Simulation summary

MACE-MPA-0 (machine-learned potential) predicts that GeSiCSn (space group R3m, no. 160) (-2% uniaxial strain parallel to [0001]) has an E_strained − E_unstrained of 3.456 meV per atom and a uniaxial stress (tension positive) of -2.945 GPa. PET-OMat-S (machine-learned potential) predicts that intermetallic NiAuIn2 (space group P2/m, no. 10) ((100) biaxial strain, ε = -1.5%) has an E_strained − E_unstrained of 2.694 meV per atom and a mean in-plane stress (negative in compression) of -1.432 GPa. TPSS gives Ca3CTe (space group Pm-3m, no. 221) (-2.25% uniaxial strain parallel to [001]) an E_strained − E_unstrained of 3.954 meV per atom and a uniaxial stress (tension positive) of -2.274 GPa. PBE+D3(BJ) predicts that ZrSnSe4 (space group C2/m) (+1% uniaxial strain along [001]) has an E_strained − E_unstrained of 0.588 meV per atom and a uniaxial stress (tension positive) of 0.732 GPa. PET-OMat-S (machine-learned potential) gives intermetallic Co7Ni (space group Pmm2, no. 25) ((001) biaxial strain, ε = -1.5%) an E_strained − E_unstrained of 5.014 meV per atom and a mean in-plane stress (negative in compression) of -4.939 GPa. PBE predicts that Co3Ni2Si10 (cobalt nickel silicide) (space group Immm, no. 71) ([001], [100] shear strain component = +2.4%) has an E_strained − E_unstrained of 0.981 meV per atom and a τ_shear of 1.066 GPa. CHGNet 0.3.0+D3(BJ) (machine-learned potential) predicts that Ga3P2As (space group P3m1, no. 156) ((0001) biaxial strain, ε = +0.8%) has an E_strained − E_unstrained of 0.869 meV per atom and a mean in-plane stress (negative in compression) of 0.739 GPa. rev-vdW-DF2 predicts that TlInGeCl3I3 (space group R3m) (-3% biaxial strain in the (0001) plane, other dimensions held) has an E_strained − E_unstrained of 8.587 meV per atom and a mean in-plane stress (negative in compression) of -1.402 GPa. PBEsol gives lanthanum tantalate (LaTaO4) (space group Cmc2_1, no. 36) ((001) biaxial strain, ε = +2.4%) an E_strained − E_unstrained of 10.57 meV per atom and a mean in-plane stress (negative in compression) of 5.476 GPa. PBEsol gives intermetallic Pt3In2 (space group P6_3/mmc, no. 194) (-2.25% [0001] uniaxial strain, lateral dimensions fixed) an E_strained − E_unstrained of 7.162 meV per atom and a uniaxial stress (tension positive) of -5.620 GPa. PET-OMat-S+D3(BJ) (machine-learned potential) predicts that ordered GaSe0.5S0.5 (space group R3m, no. 160) ([1-100], [0001] shear strain component = +1.12%) has an E_strained − E_unstrained of 0.069 meV per atom and a τ_shear of 0.099 GPa. PET-MAD-S 1.6 (machine-learned potential) predicts that WTeMo2O12 (space group Cm, no. 8) ((001) biaxial strain, ε = -1%) has an E_strained − E_unstrained of 3.359 meV per atom and a mean in-plane stress (negative in compression) of -3.965 GPa. PBE predicts that PtCoOSe (space group R3m, no. 160) (ε_biax = -3.6% in the (10-10) plane, all other strains zero) (remark: doubtful) has an E_strained − E_unstrained of 54.77 meV per atom. PET-MAD-S 1.6 (machine-learned potential) gives NbVN2 (space group P3m1) (+1% uniaxial strain along [1-100]) an E_strained − E_unstrained of 0.357 meV per atom and a uniaxial stress (tension positive) of 1.140 GPa. PET-OMat-S (machine-learned potential) predicts that ordered In0.625Al0.375N (space group P3m1, no. 156) ((0001) biaxial strain, ε = -1.6%) has an E_strained − E_unstrained of 6.340 meV per atom and a mean in-plane stress (negative in compression) of -4.688 GPa. PET-OMat-S (machine-learned potential) predicts that La2Ni8AlGa (space group P-6m2) (+4.5% shear strain between [1-100] and [0001]) has an E_strained − E_unstrained of 5.108 meV per atom and a τ_shear of 2.420 GPa. PW91 predicts that LaYAl2O6 (lanthanum yttrium aluminum oxide) (space group P4/mmm, no. 123) (ε_biax = +3% in the (001) plane, all other strains zero) has an E_strained − E_unstrained of 24.79 meV per atom and a mean in-plane stress (negative in compression) of 12.00 GPa. SevenNet-0+D3(BJ) (machine-learned potential) predicts that Be3ZnO3Se (space group Pm, no. 6) (+0.75% uniaxial strain parallel to [100]) has an E_strained − E_unstrained of 0.167 meV per atom and a uniaxial stress (tension positive) of 0.651 GPa. PET-OMAD-S (machine-learned potential) predicts that In4BP5 (space group Cm, no. 8) ((001) biaxial strain, ε = -1%) has an E_strained − E_unstrained of 1.620 meV per atom and a mean in-plane stress (negative in compression) of -1.207 GPa. PET-OMat-S+D3(BJ) (machine-learned potential) gives InGaAlN3 (indium gallium aluminum nitride) (space group Cm, no. 8) ((001) biaxial strain, ε = +3%) an E_strained − E_unstrained of 18.96 meV per atom and a mean in-plane stress (negative in compression) of 7.864 GPa. GFN1-xTB (tight binding) gives a 2D form of ordered MoS0.5Se1.5 (uniaxial strain of +0.8% parallel to the shortest primitive vector) an E_strained − E_unstrained of 0.477 meV per atom and a σ_2D (uniaxial, tensile positive) of 0.583 N/m. PET-MAD-S 1.6 (machine-learned potential) gives orthorhombic ZnSiN2 (space group Pna21) (+2% biaxial strain in the (010) plane) an E_strained − E_unstrained of 10.41 meV per atom and a mean in-plane stress (negative in compression) of 7.928 GPa. r²SCAN+D3(BJ) gives ordered Zr0.5Ti0.5I4 (space group C2, no. 5) ((100) biaxial strain, ε = -0.5%) an E_strained − E_unstrained of 0.284 meV per atom and a mean in-plane stress (negative in compression) of -0.188 GPa. PBEsol gives YAlO3 (space group R-3c) (+2.25% shear strain between [0001] and [1-100]) an E_strained − E_unstrained of 1.884 meV per atom and a τ_shear of 2.660 GPa.